First-principles data

HSE06 run on monoclinic O2Zr, N–La complex (N_O–La_Zr), charge +3, spin 1/2, on the O site with 3 Zr at a mean 2.09 Å, about C1 symmetry, nucleus: Zr with 7 O at 2.04 to 2.44 Å, 3.41 Å from the atom with the most spin (remark: the isotropic part is numerically unsure by about 3 MHz; the isotropic part lacks core polarization) finished: A(⁹¹Zr) principal value (smallest in magnitude) = -5.41 MHz, zirconium-91 principal hyperfine coupling (intermediate in magnitude) = -5.53 MHz, ⁹¹Zr principal hyperfine coupling constant of largest magnitude = -10.2 MHz
HSE06 run on ZrSiO4 (I41/amd), Y on Zr's site next to Y on Zr's site, charge -1, spin 1/2, about Cs symmetry, nucleus: Zr with 8 O at 2.12 to 2.30 Å, 4.1 Å from the atom with the most spin (remark: the isotropic part is numerically unsure by about 3 MHz; the isotropic part lacks core polarization) finished: A(⁹¹Zr) principal value (smallest in magnitude) = 1.02 MHz, zirconium-91 principal hyperfine coupling (intermediate in magnitude) = 1.62 MHz, ⁹¹Zr principal hyperfine coupling constant of largest magnitude = 1.88 MHz